zinc-blende GaP, tin atom occupying a phosphorus lattice site (Sn_P), -1 charge state, excluding phonon scattering by free carriers by r2SCAN + T-matrix and Boltzmann transport (remark: this method missed its lab check on dopants that give free carriers; the defect's scattering is probably a little low) -> concentration of defects at which the phonon thermal conductivity at 300 K falls by 10% 1.6e+18 cm^-3, concentration of defects at which the phonon thermal conductivity at 300 K falls by 50% 3.7e+19 cm^-3
3C-SiC, barium atom occupying a silicon lattice site (Ba_Si), charge state +2, 4 unpaired electrons, free-carrier scattering neglected by r2SCAN + T-matrix and Boltzmann transport (remark: this method missed its lab check on dopants that give free carriers; the defect's scattering is probably a little low; leaves out scattering by the defect's spin or reorientation; may not be converged in the phonon mesh) -> concentration of defects at which the phonon thermal conductivity at 300 K falls by 10% 2.5e+18 cm^-3, concentration of defects at which the phonon thermal conductivity at 300 K falls by 50% 4.2e+19 cm^-3
ZnInGaO4 (space group R3m, #160), vanadium atom occupying a gallium lattice site, ordered host, defect charge +2, carrier scattering of phonons omitted, direction-averaged by HSE06 (partly with r2SCAN force constants) + T-matrix and Boltzmann transport (remark: the same calculation in r2SCAN missed its lab check on dopants that give free carriers; the defect's scattering is probably a little low; the real, disordered material conducts heat much less well) -> concentration of defects at which the phonon thermal conductivity at 300 K falls by 10% 9.2e+19 cm^-3
zinc-blende InP (space group F-43m), Se on P's site, charge +1, no free-carrier scattering by r2SCAN + T-matrix and Boltzmann transport (remark: this method missed its lab check on dopants that give free carriers; the defect's scattering is probably a little low) -> concentration of defects at which the phonon thermal conductivity at 300 K falls by 10% 6.5e+18 cm^-3, concentration of defects at which the phonon thermal conductivity at 300 K falls by 50% 1.2e+20 cm^-3
c-BN, phosphorus atom occupying a nitrogen lattice site (P_N), zero net charge by HSE06 (partly with r2SCAN force constants) + T-matrix and Boltzmann transport (remark: the same calculation in r2SCAN missed its lab check) -> concentration of defects at which the phonon thermal conductivity at 300 K falls by 10% 1e+19 cm^-3, concentration of defects at which the phonon thermal conductivity at 300 K falls by 50% 2.1e+20 cm^-3
rutile SnO2 (space group P4_2/mnm, #136), nickel atom occupying a tin lattice site (Ni_Sn), defect charge q = 0, orientation-averaged by HSE06 (partly with r2SCAN force constants) + T-matrix and Boltzmann transport (remark: the same calculation in r2SCAN missed its lab check) -> concentration of defects at which the phonon thermal conductivity at 300 K falls by 10% 5.3e+19 cm^-3, concentration of defects at which the phonon thermal conductivity at 300 K falls by 50% 8.6e+20 cm^-3
zinc-blende GaAs (space group F-43m), Te on As's site, charge +1, no free-carrier scattering by r2SCAN + T-matrix and Boltzmann transport (remark: this method missed its lab check on dopants that give free carriers; the defect's scattering is probably a little low) -> concentration of defects at which the phonon thermal conductivity at 300 K falls by 10% 3e+19 cm^-3, concentration of defects at which the phonon thermal conductivity at 300 K falls by 50% 4.6e+20 cm^-3
c-In2O3, gold atom occupying an indium lattice site (Au_In), In position of site symmetry S6, defect charge +2, electron-phonon scattering not included by HSE06 (partly with r2SCAN force constants) + T-matrix and Boltzmann transport (remark: the same calculation in r2SCAN missed its lab check on dopants that give free carriers; the defect's scattering is probably a little low) -> concentration of defects at which the phonon thermal conductivity at 300 K falls by 10% 1.2e+20 cm^-3
wurtzite AlN (space group P6_3mc, #186), arsenic atom occupying an aluminum lattice site (As_Al), +2 charge state, excluding phonon scattering by free carriers, isotropic average by HSE06 (partly with r2SCAN force constants) + T-matrix and Boltzmann transport (remark: the same calculation in r2SCAN missed its lab check on dopants that give free carriers; the defect's scattering is probably a little low) -> concentration of defects at which the phonon thermal conductivity at 300 K falls by 10% 8.7e+18 cm^-3, concentration of defects at which the phonon thermal conductivity at 300 K falls by 50% 1.2e+20 cm^-3
diamond-cubic Ge (space group Fd-3m), interstitial C, charge +1, 1 unpaired electron, no free-carrier scattering by r2SCAN + T-matrix and Boltzmann transport (remark: this method missed its lab check on dopants that give free carriers; leaves out scattering by the defect's spin or reorientation; rough, as its electronic state depends on the k-points) -> concentration of defects at which the phonon thermal conductivity at 300 K falls by 10% 8.4e+18 cm^-3, concentration of defects at which the phonon thermal conductivity at 300 K falls by 50% 1.5e+20 cm^-3
monoclinic Ga2O3, germanium atom occupying a gallium lattice site (Ge_Ga), tetrahedrally coordinated Ga site, q = +1, without scattering by free carriers, orientation-averaged by r2SCAN + T-matrix and Boltzmann transport (remark: this method missed its lab check on dopants that give free carriers; the defect's scattering is probably a little low) -> concentration of defects at which the phonon thermal conductivity at 300 K falls by 10% 3.7e+20 cm^-3
C (space group Fd-3m, #227), iron in an interstitial position (Fe_i), neutral charge state, spin magnetic moment 2 μ_B by HSE06 (partly with r2SCAN force constants) + T-matrix and Boltzmann transport (remark: the same calculation in r2SCAN missed its lab check; leaves out scattering by the defect's spin or reorientation; from a small supercell, whose images affect the defect strongly) -> concentration of defects at which the phonon thermal conductivity at 300 K falls by 10% 8e+17 cm^-3, concentration of defects at which the phonon thermal conductivity at 300 K falls by 50% 1e+19 cm^-3
zinc-blende BAs, fluorine in an interstitial position (F_i), -1 charge state, excluding phonon scattering by free carriers by HSE06 (partly with r2SCAN force constants) + T-matrix and Boltzmann transport (remark: the same calculation in r2SCAN missed its lab check on dopants that give free carriers) -> concentration of defects at which the phonon thermal conductivity at 300 K falls by 10% 1.4e+18 cm^-3, concentration of defects at which the phonon thermal conductivity at 300 K falls by 50% 1.5e+19 cm^-3
corundum (Al2O3), rhodium atom occupying an aluminum lattice site (Rh_Al), defect charge q = 0, orientation-averaged by PBEsol (partly with r2SCAN force constants) + T-matrix and Boltzmann transport (remark: the same calculation in r2SCAN missed its lab check) -> concentration of defects at which the phonon thermal conductivity at 300 K falls by 10% 4e+19 cm^-3, concentration of defects at which the phonon thermal conductivity at 300 K falls by 50% 6.6e+20 cm^-3
beta-Si3N4, boron atom occupying a nitrogen lattice site (B_N), uncharged defect, N sublattice (2c, on the C_3 axis), B displaced from the ideal site on relaxation, orientation-averaged by PBEsol (partly with r2SCAN force constants) + T-matrix and Boltzmann transport (remark: the same calculation in r2SCAN missed its lab check; this method makes the pure crystal's conductivity far too high; a defect's relative effect may be much too large) -> concentration of defects at which the phonon thermal conductivity at 300 K falls by 10% 1.6e+19 cm^-3, concentration of defects at which the phonon thermal conductivity at 300 K falls by 50% 2.6e+20 cm^-3
monoclinic ZrO2 (space group P2_1/c, #14), arsenic atom occupying a zirconium lattice site (As_Zr), -1 charge state, excluding phonon scattering by free carriers, isotropic average by HSE06 (partly with r2SCAN force constants) + T-matrix and Boltzmann transport (remark: the same calculation in r2SCAN missed its lab check on dopants that give free carriers; the defect's scattering is probably a little low; the host's anharmonic force constants fit less well than usual) -> concentration of defects at which the phonon thermal conductivity at 300 K falls by 10% 1.2e+20 cm^-3
wurtzite GaN, selenium atom occupying a nitrogen lattice site (Se_N), +1 charge state, excluding phonon scattering by free carriers, isotropic average by PBEsol (partly with r2SCAN force constants) + T-matrix and Boltzmann transport (remark: the same calculation in r2SCAN missed its lab check on dopants that give free carriers; the defect's scattering is probably a little low) -> concentration of defects at which the phonon thermal conductivity at 300 K falls by 10% 6.5e+18 cm^-3, concentration of defects at which the phonon thermal conductivity at 300 K falls by 50% 1.1e+20 cm^-3
zinc-blende GeSi, hydrogen in an interstitial position (H_i), ordered host, defect in charge state -1, excluding free-carrier scattering by HSE06 (partly with r2SCAN force constants) + T-matrix and Boltzmann transport (remark: the same calculation in r2SCAN missed its lab check on dopants that give free carriers; from a small supercell, whose images affect the defect strongly; the real, disordered material conducts heat much less well) -> concentration of defects at which the phonon thermal conductivity at 300 K falls by 10% 1.5e+19 cm^-3, concentration of defects at which the phonon thermal conductivity at 300 K falls by 50% 2.2e+20 cm^-3
wurtzite ZnO, fluorine atom occupying an oxygen lattice site (F_O), +1 charge state, excluding phonon scattering by free carriers, isotropic average by r2SCAN + T-matrix and Boltzmann transport (remark: this method missed its lab check on dopants that give free carriers; the defect's scattering is probably a little low) -> concentration of defects at which the phonon thermal conductivity at 300 K falls by 10% 5.2e+19 cm^-3, concentration of defects at which the phonon thermal conductivity at 300 K falls by 50% 8.3e+20 cm^-3
zinc-blende AlAs (space group F-43m), Hf on Al's site, charge +1, no free-carrier scattering by r2SCAN + T-matrix and Boltzmann transport (remark: this method missed its lab check on dopants that give free carriers; the defect's scattering is probably a little low) -> concentration of defects at which the phonon thermal conductivity at 300 K falls by 10% 1.5e+18 cm^-3, concentration of defects at which the phonon thermal conductivity at 300 K falls by 50% 2.5e+19 cm^-3
periclase (MgO), arsenic atom occupying an oxygen lattice site (As_O), -1 charge state, excluding phonon scattering by free carriers by PBEsol (partly with r2SCAN force constants) + T-matrix and Boltzmann transport (remark: the same calculation in r2SCAN missed its lab check on dopants that give free carriers; the defect's scattering is probably a little low) -> concentration of defects at which the phonon thermal conductivity at 300 K falls by 10% 1.4e+19 cm^-3, concentration of defects at which the phonon thermal conductivity at 300 K falls by 50% 2.3e+20 cm^-3
wurtzite BeO (space group P63mc), C on Be's site, charge -4, C relaxed off the site, like an interstitial beside a vacancy, no free-carrier scattering, averaged over directions by r2SCAN + T-matrix and Boltzmann transport (remark: this method missed its lab check on dopants that give free carriers; the defect's scattering is probably a little low) -> concentration of defects at which the phonon thermal conductivity at 300 K falls by 10% 2.7e+18 cm^-3, concentration of defects at which the phonon thermal conductivity at 300 K falls by 50% 2.9e+19 cm^-3
AlSb (space group F-43m, #216), boron atom occupying an aluminum lattice site (B_Al), zero net charge by r2SCAN + T-matrix and Boltzmann transport (remark: this method missed its lab check) -> concentration of defects at which the phonon thermal conductivity at 300 K falls by 10% 7.5e+18 cm^-3, concentration of defects at which the phonon thermal conductivity at 300 K falls by 50% 1.5e+20 cm^-3